Calculated properties

[rSCAN] NbSi3C4 [#156]: density of states within about 0.4 eV of the Fermi level = 0.234 states/eV per atom